First-principles data

formula, case, theory, remark, "log10 of the rate constant in cm³ molecule⁻¹ s⁻¹ (100 °C, high-pressure limit)", "log10 of the rate constant in cm³ molecule⁻¹ s⁻¹ (200 °C, high-pressure limit)", "log10 of the rate constant in cm³ molecule⁻¹ s⁻¹ (300 °C, high-pressure limit)", "log10 of the rate constant in cm³ molecule⁻¹ s⁻¹ (400 °C, high-pressure limit)"
gas-phase reaction MoH2Cp2 + Si(OH)(CH3)(OSiH3)2 → MoH(OSi(CH3)(OSiH3)2)Cp2 + H2, second reactant: a molecular model of a silanol beside a methyl; surface modeled: a low-k organosilicate, transition-state theory with Eckart tunneling on r²SCAN-D4//ωB97X-D3(BJ), not checked against measurements, -38.3, -33.7, -30.7, -28.5
the gas-phase protolysis MoO(CH3O)2Cl2 + CH3OH → MoO(CH3O)3Cl + HCl, -, transition-state theory with Eckart tunneling on PBE0-D3(BJ)//ωB97X-D3(BJ), the same calculation in ωB97M-V missed its lab check on rates, -14.3, -14.3, -14.3, -14.3